Computed values

[DD-PBE0 on HSE06 geometries] wurtzite GaN in P63mc, Li on Ga's site, charge -1, spin 1/2, about C3v symmetry, nucleus: N with 3 Ga at 1.94 Å, with the most spin: isotropic ¹⁴N hyperfine coupling a = 26.9 MHz, axial ¹⁴N hyperfine coupling b (A∥ = a + 2b) = 35.1 MHz, quadrupole coupling eQVzz/h of ¹⁴N = 4.00 MHz, net spin on the atom (in its Voronoi cell) = 0.751 electrons
[RPBE on r2SCAN+rVV10 geometries] one Mg atom on free-standing pristine monolayer 1T-PtSe2 (remark: not checked against measurements; may not be converged): barrier to pass through the sheet from its deepest site = 2.01 eV
[harmonic transition-state theory on rev-vdW-DF2] CHC(ads) → CH(ads) + C(ads) on mixed-terminated (Ni/Si) NiSi(111) (remark: this method missed its lab check on barriers; the surface itself rearranges; the saddle has no imaginary mode on a rigid slab; the barrier may be too low, as DFT didn't follow the whole path): log10 of the backward rate constant in s⁻¹ (300 °C, per site at unit coverages) = -1.7
[r2SCAN+rVV10] hydroxylated m-HfO₂(-111) with 2.3 terminal and 2.3 bridging OH groups per nm², reaction O-H* + O-Hf(C5H5)(NMe2)2* → (O)2Hf(C5H5)(NMe2)* + HNMe2 (later ligand exchange; following O-H* + HfCp(NMe2)3 → O-Hf(C5H5)(NMe2)2* + HNMe2; the grafted Hf is bonded to two O of the surface), lateral cell area of 1.31 nm²: length of the new Hf-O bond in the product = 2.06 Å
[PBEsol ΔSCF on r2SCAN+rVV10 geometries] bare C54-phase TiSi₂(001), F atom (bonded to C, and to Ti of the surface; F-C 1.33 Å, F-surface Ti 2.41 Å) of intact adsorbed hexafluorobutadiene, surface coverage 0.64 nm⁻² (remark: not checked against measurements; the thin slab distorts; the surface is metastable, as it has a lower form; at best metastable, as a reacted form is lower): core-level F 1s binding-energy shift (relative to F bonded to C in gaseous C4F6, 1.31 Å from its heavy neighbour, after adding the adsorbate-free surface's work function) = -1.92 eV
[HSE06-D3//r2SCAN+rVV10] AlCl3 adsorbed on Ge(100)-(2×1), with one Cl on each dimer atom, coverage 0.78 per nm², intact (remark: not checked against measurements): adsorption energy (against half a free Al2Cl6 molecule) = -0.27 eV
[HISS] an O vacancy near the interface of amorphous Al2O3 on amorphous InGa3Zn2O8, 0.7 Å into the amorphous Al2O3 from interface 1, total charge 0, reaction: the O vacancy + H2 → 2 H on its cations (remark: one path at one site in one model; the reactants have a lower arrangement; not checked against measurements): forward barrier = 0.37 eV, reaction energy (final less initial state) = -2.00 eV
[r2SCAN+rVV10] Si₄O₅N₂ with an amorphous structure, one Ar atom, site of lowest insertion energy in one supercell, nearest atom of the unperturbed glass 3.15 Å from its center, tightest contact Ar–O 3.17 Å, thermal motion neglected (remark: a learned potential made the glass): harmonic wavenumber of the guest with the glass held still (highest mode) = 80 cm-1, harmonic wavenumber of the guest with the glass held still (2nd highest mode) = 70 cm-1, harmonic wavenumber of the guest with the glass held still (3rd highest mode) = 50 cm-1
[r2SCAN+rVV10] wurtzite Al₀.₆₇Sc₀.₃₃N alloyed with B at 4.17% of the cation sites, zero external stress, random alloy modelled by one Al₃₀Sc₁₆B₂N₄₈ SQS (remark: not checked against measurements): lattice constant a = 3.264 Å, lattice constant c = 4.919 Å
[transition-state theory on optB88-vdW//r2SCAN+rVV10] clean W(110), reaction Ru(tmm)(CO)3 → Ru(tmm)(CO)2* + CO* (Ru(tmm)(CO)3 = tricarbonyl(trimethylenemethane)ruthenium) at a full inhibitor layer of butanethiol (bound by BuSH → C4H9* + S* + ½ H2; 2.7 per nm²), cell footprint 1.48 nm², gas pressure set to 10 Pa (remark: not checked against measurements; the inhibitors move aside, over an unknown barrier; with estimated vibrations): Arrhenius activation energy of the reaction from the adsorbed state (250 °C) = 0.54 eV, log10 of the rate constant of the reaction from the adsorbed state in s⁻¹ (250 °C) = 5.2, log10 of the reverse rate constant in s⁻¹ (250 °C) = 3.0, log10 of the forward rate per site in s⁻¹, ignoring the reverse reaction (250 °C) = -2.2
[ωB97M-V/SMD//B3LYP-D4] third transition state in the aqueous cleavage of the Si-O bond of SiF3-OSi(OH)3 (a cluster model of SiO2) by HF with HCl, 3 further explicit waters, etchant at 1 mol/L, its parts already together, associative path; at this point: H transfer: Si-O Wiberg bond order (bond to the leaving group) = 0.44, intrinsic atomic orbital charge on the central Si = 2.00 e, intrinsic atomic orbital charge on the leaving O = -0.92 e
[r2SCAN] amorphous In-Ga oxide (In:Ga = 3:1), O atom (bonded to 3 In and 1 Ga at 1.98 to 2.54 Å), defect-free, quenched sample 1 (remark: such values missed their lab check; a learned potential made the glass): quadrupole coupling C_Q of ¹⁷O = 2.31 MHz, field-gradient asymmetry η = 0.65